(NH2 + H)/Si(100)-(2×1) with one pair on every dimer and all pairs oriented alike along the row, band of the symmetric N-H stretch of NH2 bonded to Hf and Si (one mode per cell) at the reacting site after the step N-H* + HfCl4 → N-HfCl3* + HCl, 1.2 nm² per periodic cell | rev-vdW-DF2 (remark: the product may have lower forms) | harmonic frequency 3301 cm-1
amorphous SiO2 surface with 4.1 OH groups per nm², band of the Si-O stretch of OH bonded to Si (mixed with the motion of the slab's own bonds; the lower in wavenumber of 2 such; one mode per cell) at the reacting site before the step O-H* + SiCl4 → O-SiCl3* + HCl, 1.5 nm² per periodic cell | r2SCAN+rVV10 (remark: such values missed their lab check in r2SCAN+rVV10; one small patch, and a learned potential made the glass; less sure, as it couples to atoms that were held) | harmonic frequency 924 cm-1 | harmonic band position after H → D exchange 907 cm-1
corundum (Al2O3), C_O–Ga_Al center, charge -1, C1 symmetry, local vibrational mode: the only one | RPBE at r2SCAN's lattice (remark: its lab check passed, but had no case like this) | harmonic vibrational frequency 974 cm-1
β-Si3N4 (P6_3/m), Hf_Si–Mg_Si center, charge -1, C1 but nearly Cs symmetry, local vibrational mode: the 2nd highest of 2, mostly of atoms other than the defect's Mg | HSE06 at r2SCAN's lattice | harmonic vibrational frequency 1207 cm-1
m-HfO2, C_O–Lu_Hf center, charge +3, at a 3-fold site of O, C1 symmetry, local vibrational mode: the 3rd highest of 3, mostly of atoms other than the defect's C | HSE06 at r2SCAN's lattice (remark: its lab check passed, but had no case like this; the structure may be metastable in r2SCAN; may lie within the host's longitudinal optical band) | harmonic vibrational frequency 860 cm-1